Simulation summary

Crystal & Case & Theory & Remark & Result \\
\hline
the reaction CH2C(O)CHNCH2O* → CH2C(O)CHNCHO* + H* on Cu(111) & - & optB88-vdW//rev-vdW-DF2 & the same calculation in rev-vdW-DF2 missed its lab check & activation barrier from the adsorbed reactant 1.07 eV \\
splitting of chemisorbed SiH₂ into adsorbed SiH and a hydrogen adatom on Si-terminated CoSi₂(111) & - & r²SCAN+rVV10//rev-vdW-DF2 & the same calculation in rev-vdW-DF2 missed its lab check & activation barrier from the adsorbed reactant 0.92 eV \\
dissociation of Al(N(CH₃)₂)(C₂H₅)* into Al(C₂H₅)* and N(CH₃)₂* on Al-terminated Al₃Ta(110) & - & rev-vdW-DF2 & this method missed its lab check & activation barrier from the adsorbed reactant 0.94 eV \\
surface reaction BH₂N(C(CH₃)(NCH₃))(CH₃)(ads) → BHN(C(CH₃)(NCH₃))(CH₃)(ads) + H(ads) on Ru(101̄5) & - & r²SCAN+rVV10//rev-vdW-DF2 & the same calculation in rev-vdW-DF2 missed its lab check & activation barrier from the adsorbed reactant 0.13 eV; energy of the transition state relative to the gas-phase reactant -3.98 eV \\
elementary step Mo(CH₃)Cl₃* + * → MoCl₃* + CH₃* on Mo(111) & - & RPBE//rev-vdW-DF2 & only an estimate, as no saddle converged; further bonds break past the saddle; the top lies below the separated reactants or products & activation barrier from the adsorbed reactant -0.03 eV \\
B–O bond cleavage in adsorbed BO, leaving B* and O*, on Al₃Ti(110) with Al termination & - & r²SCAN+rVV10//rev-vdW-DF2 & the same calculation in rev-vdW-DF2 missed its lab check & activation barrier from the adsorbed reactant 1.40 eV \\
dissociation of adsorbed CHCHCHCCHCHO into adsorbed CHCHCHCCHCO and H on Ir(111) & - & r²SCAN+rVV10//rev-vdW-DF2 & the same calculation in rev-vdW-DF2 missed its lab check & activation barrier from the adsorbed reactant 0.25 eV \\
surface reaction TiH(NH)F_ads → Ti(NH)F_ads + H_ads on TiN(100), N/Ti termination & - & RPBE//rev-vdW-DF2 & - & activation barrier from the adsorbed reactant 1.51 eV \\
the reaction TiCpCl3* → Ti(cyclo[CCHCHCHCH])Cl3* + H* on Si-terminated C54-TiSi2(111) precovered with 7.3 CH3 per nm² & 1.36 nm² cell & r²SCAN+rVV10//rev-vdW-DF2 & the same calculation in rev-vdW-DF2 missed its lab check on clean surfaces' barriers; the surface itself rearranges; the layer rearranges into a lower form than its reference; counts from the reactant's rearranged layer; the top may be too high, as its layer is in a higher form than the reactant's; may include a further rebuilding of the surface & activation barrier from the adsorbed reactant 2.40 eV \\
the reaction Mo(OH)* → MoO* + H* on Si-terminated hexagonal MoSi2(10-11) & - & RPBE//rev-vdW-DF2 & - & activation barrier from the adsorbed reactant 1.01 eV \\
the reaction CH2CH* → CH2* + CH* on Si-terminated NiSi2(111) & - & optB88-vdW//rev-vdW-DF2 & the same calculation in rev-vdW-DF2 missed its lab check & activation barrier from the adsorbed reactant 1.98 eV \\
the reaction CH3N(CH2)NH2* → CH3N(CH)NH2* + H* on Co(0001) & - & RPBE//rev-vdW-DF2 & - & activation barrier from the adsorbed reactant 0.61 eV \\
splitting of chemisorbed SiClI into adsorbed SiI and a chlorine adatom on Si-terminated NbSi₂(101̄2) & - & r²SCAN+rVV10//rev-vdW-DF2 & the same calculation in rev-vdW-DF2 missed its lab check & activation barrier from the adsorbed reactant 0.38 eV \\
surface reaction Ta(CH₃O)₂(NH)(a) → Ta(CH₃O)₂N(a) + H(a) on the N termination of ε-TaN(101̄1) & - & optB88-vdW//rev-vdW-DF2 & the same calculation in rev-vdW-DF2 missed its lab check & activation barrier from the adsorbed reactant 1.03 eV \\
surface reaction CH₃NC_ads → CH₂NC_ads + H_ads on CoAl(110), Al/Co termination & - & RPBE//rev-vdW-DF2 & - & activation barrier from the adsorbed reactant 1.34 eV \\
surface reaction AlH₂F_ads → AlHF_ads + H_ads on IrAl(110), Al/Ir termination & - & RPBE//rev-vdW-DF2 & a bond is so stretched that an adsorbate may be little more than its pieces & activation barrier from the adsorbed reactant 0.11 eV \\
Ru–F bond cleavage in adsorbed RuF, leaving Ru* and F*, on RuAl(100) with Al termination & - & RPBE//rev-vdW-DF2 & an earlier saddle may be higher & activation barrier from the adsorbed reactant 0.09 eV \\
reaction CH* → C* + H* on Ni/Si-terminated NiSi(010) (axes b < a < c) & - & RPBE//rev-vdW-DF2 & - & activation barrier from the adsorbed reactant 1.08 eV \\
conversion of the ring species cyclo[CH₂CH₂CH₂CH₂CH₂CH₂CH₂CH₂]* to cyclo[CH₂CH₂CH₂CH₂CH₂CH₂CH₂CH]* with release of H* onto Rh(211) & - & optB88-vdW//rev-vdW-DF2 & the same calculation in rev-vdW-DF2 missed its lab check & activation barrier from the adsorbed reactant 0.57 eV; energy of the transition state relative to the gas-phase reactant -0.52 eV \\
reaction Ni(CH2CHCH2)(Cp)* → Ni(Cp)* + CH2CHCH2* on Al/Ni-terminated NiAl(110) & - & optB88-vdW//rev-vdW-DF2 & the same calculation in rev-vdW-DF2 missed its lab check; DFT didn't follow the whole path & activation barrier from the adsorbed reactant 1.30 eV; energy of the transition state relative to the gas-phase reactant 0.61 eV \\
reaction dmap* → CH3N(CH3)CH2C(CH3)O* + H* on Ni(111) & dmap: 1-dimethylamino-2-propoxide & optB88-vdW//rev-vdW-DF2 & the same calculation in rev-vdW-DF2 missed its lab check & activation barrier from the adsorbed reactant 0.97 eV \\
reaction Mo(N(CH3)2)* → Mo(CH3NCH2)* + H* on Si-terminated Mo5Si3(110) & - & RPBE//rev-vdW-DF2 & the barrier may be too low, as DFT didn't follow the whole path & activation barrier from the adsorbed reactant 0.92 eV \\
reaction Hf(N(CH3)2)2(NH)* → Hf(N(CH3)2)(NH)* + N(CH3)2* on Hf/N-terminated HfN(100) & - & r²SCAN+rVV10//rev-vdW-DF2 & the same calculation in rev-vdW-DF2 missed its lab check; the program warned about an electronic state & activation barrier from the adsorbed reactant 1.56 eV \\
the reaction SiF4* → SiF3* + F* on W(110) & - & RPBE//rev-vdW-DF2 & DFT didn't follow the whole path; the reactant is unbound in this method, so this means little & activation barrier from the adsorbed reactant 0.57 eV \\
surface reaction AlCl₂_ads → AlCl_ads + Cl_ads on Al₃Sc(111), Al/Sc termination & - & RPBE//rev-vdW-DF2 & - & activation barrier from the adsorbed reactant 0.17 eV \\
surface reaction Mo(HCl)(NH)Cl₂(ads) → Mo(NH)Cl₂(ads) + HCl(ads) on Mo/N-terminated β-Mo₂N(001) & - & r²SCAN+rVV10//rev-vdW-DF2 & the same calculation in rev-vdW-DF2 missed its lab check & activation barrier from the adsorbed reactant 0.41 eV \\
surface reaction SiH₂N(CH₃)₂_ads → SiHN(CH₃)₂_ads + H_ads on CoSi(100), Co/Si termination & - & r²SCAN+rVV10//rev-vdW-DF2 & the same calculation in rev-vdW-DF2 missed its lab check; the slab's lower magnetic state isn't used & activation barrier from the adsorbed reactant 0.51 eV \\
the reaction Ir(PF3)2* → Ir(PF3)* + PF3* on Si-terminated IrSi(011) (axes b < a < c) & - & r²SCAN+rVV10//rev-vdW-DF2 & the same calculation in rev-vdW-DF2 missed its lab check & activation barrier from the adsorbed reactant 1.41 eV \\